Calculated properties

When MgCuP (space group F$\bar{4}$3m) is calculated with optB88-vdW, the average electron effective mass is 0.10 mₑ.